Computed values

RPBE on r2SCAN+rVV10 geometries run on shorted FeCAP made of (111)-oriented Pca21 Hf0.5Zr0.5O2 and Ru(0001) electrodes, 6 cation planes thick, ordered alloy, hcp Ru strained to fit the film, abrupt single-domain model, polarization counted from cubic fluorite, with Hf in place of all the outermost cations at its top interface (remark: not checked against measurements) finished: difference between the polarities in the two interfaces' mean electron barrier (polarized up minus down) = -0.03 eV, energy difference between the polarities (polarized up minus down) = -0.01 J/m²
PBEsol on r2SCAN+rVV10 geometries run on short-circuited capacitor of tetragonal P4mm PbTiO3(001) with VN(001) electrodes, 16 cation planes, TiO2-terminated bottom and PbO-terminated top, rock-salt VN electrodes strained to the film, abrupt single-domain model (remark: not checked against measurements; the electrode is strained by up to 5.3%; sensitive to spin; carriers spilled into the film in r2SCAN+rVV10, so barriers and fields reflect a pinned band edge, not the interface; electrons in the film probably pin an interface's barrier; sensitive to the k-mesh) finished: difference between the polarities in the two interfaces' mean electron barrier (polarized up minus down) = 0.17 eV